Computed values

[dielectric-dependent PBE0] Si0.7Al0.3O0.74N0.74–SiGe3 interface (remark: a learned potential made the glass; this method failed its lab check): computed insulator gap = 5.964 eV
[hybrid DFT (HSE06)] substitutional Zn on the Ga site at the Pt(001)/GaAs(001) interface, incorporated dose: 1.56x10^14 at/cm2 (remark: an idealized interface; the same calculation in r2SCAN failed its lab check on Si and Ge): electron barrier = 1.21 eV, hole barrier = 0.14 eV
[r2SCAN+rVV10] Nb(110)/single-layer PdSe2 contact (remark: the sheet didn't stay whole): unrelaxed work of separation = 4.969 J/m², spacing = 2.029 Å, work function of the contact = 4.694 eV, change of vacuum level on adding the sheet = 0.608 eV
[a dielectric-dependent hybrid + SOC] SrZr0.25Ti0.75O3–AgSbO3 heterointerface on SrTiO3(001): hole barrier from the first layer into the second = -0.504 eV, computed first layer's gap = 3.737 eV, computed second layer's gap = 0.999 eV
[r2SCAN+rVV10] Ru(0001) on a C-ended ζ-Fe2N-type W2C(110) substrate (remark: this method failed its lab check): work of separation = 4.13 J/m², work of adhesion (at most twice the metal's surface energy) = 4.13 J/m², contact angle = 74 degrees
[r2SCAN+rVV10 with HSE06 band edges] trigonal TiTe2(0001) on top of monoclinic As2Te3(001) (remark: this method failed a lab check: a barrier's change between two metals on one substrate): electron barrier = 0.55 eV, hole barrier = 0.12 eV
[r2SCAN with HSE06 band edges] Nb2Se contact to 3C-SiC(001) (remark: this method failed its lab check): electron barrier = 0.15 eV, hole barrier = 2.08 eV
[r2SCAN with HSE06 band edges] LaPd5 on Ga2AsP(001) (remark: this method failed its lab check): electron barrier = 1.21 eV, hole barrier = 0.60 eV